Calculated properties

## AgIr<sub>3</sub>O<sub>8</sub> (space group C2/m)
r²SCAN results
volume: 11.0 Å³/atom

## Ni<sub>12</sub>O<sub>13</sub> (space group R-3)
HSE results
volume: 9.3 Å³/atom